Computed values

Within BLYP, Zn$_5$Cd$_3$S$_2$Se$_4$Te$_2$ (space group Cm) (remark: doubtful: it includes the strain energy of another functional's geometry) is found to have a ΔE$_{mix}$ vs. Amm2 Cd$_4$SSe$_2$Te and Amm2 Zn$_4$SSe$_2$Te of 17.97 meV atom⁻¹.
Zn2Cd2SSe2Te (space group Amm2) was studied in vdW-DF-C09 (remark: doubtful: it includes the strain energy of another functional's geometry), where its ΔE$_{mix}$ vs. Amm2 Cd$_4$SSe$_2$Te and Amm2 Zn$_4$SSe$_2$Te equals 11.53 meV atom⁻¹.
ZnCd$_7$S$_2$Se$_4$Te$_2$ (space group Imm2) was studied in DFT-LDA (remark: doubtful: it includes the strain energy of another functional's geometry), where its ΔE$_{mix}$ vs. Amm2 Cd$_4$SSe$_2$Te and Amm2 Zn$_4$SSe$_2$Te equals 21.37 meV atom⁻¹.
Within HSE, ZnCd3SSe2Te (space group Amm2) (remark: doubtful: it includes the strain energy of another functional's geometry) is found to have a ΔE$_{mix}$ vs. Amm2 Cd$_4$SSe$_2$Te and Amm2 Zn$_4$SSe$_2$Te of 41.63 meV atom⁻¹.